## MgZn2Se3 (Pmn2_1, orthorhombic)
GGA-PBEsol results
bulk modulus K: 58 GPa

## In3Al2P2Sb3 (R3m, rhombohedral), +3% biaxial strain in the (0001) plane
GAM results
remark: without LO-TO splitting
maximum zone-center phonon frequency (no LO-TO splitting): 405 1/cm

## Cu3Al5 (P-6m2, hexagonal), on the lattice of Ag3Al5
HSE results
density of states N(E) averaged over approximately E_F ± 0.2 eV: 0.292 states/eV per atom

## Cs2SeI4 (I4/mmm, tetragonal), -1.5% biaxial strain in the (001) plane
TM results
cell volume per atom: 49 Å³ per atom

## V2MnFeRu4 (I4/mmm, tetragonal)
r2SCAN+rVV10 results
density of states N(E) averaged over approximately E_F ± 0.2 eV: 0.649 states/eV per atom
spin polarisation near the Fermi level: 8.53 %
maximum site-projected spin moment: 3.517 Bohr magnetons

## HfSc3Ta4Ga4 (I4mm, tetragonal)
r²SCAN results
remark: without LO-TO splitting
maximum zone-center phonon frequency (no LO-TO splitting): 231 1/cm

## BaSiF6 (Fm-3m, cubic)
r²SCAN results
frequency of the lowest Γ-point optical mode (negative values denote imaginary frequencies): -30.81 1/cm
ε_∞ (isotropic average): 1.747
static refractive index n(0) averaged over directions: 1.322
birefringence Δn (n_e − n_o): 0.000

## D019 MoIr3
r²SCAN results
basal-plane resistivity due to electron-phonon scattering at 300 K: 15.03 micro-ohm cm
c-axis resistivity due to electron-phonon scattering at 300 K: 14.57 micro-ohm cm
λ_ep: 0.408
mean free path l_e of conduction electrons at 300 K: 7.299 nm

## InGa2Sb2As (Imm2, orthorhombic)
PET-OMAD-S (machine-learned potential) results
frequency of the lowest Γ-point optical mode (negative values denote imaginary frequencies): 49.33 1/cm
Tr(κ_L)/3 at 300 K: 11.81 W/(m·K)
mean κ_lat of the monoisotopic crystal at T = 300 K: 11.91 W/(m·K)

## α-cristobalite GeO2, +1% biaxial strain in the (110) plane
r²SCAN results
E(ε) − E(0): 0.407 meV atom⁻¹
mean in-plane stress σ_∥ (positive = tensile): 0.438 GPa

## PoO2 (Fm-3m), +1% biaxial strain in the (001) plane
SOGGA results
calculated electronic band gap: 1.4 eV

## MgTiZn2 (Fm-3m, cubic)
HSE results
remark: without LO-TO splitting
maximum zone-center phonon frequency (no LO-TO splitting): 270 1/cm